Simulation summary

When Ru7Co in R-3m is calculated with r²SCAN, the theoretical energy gap is 0.00 eV.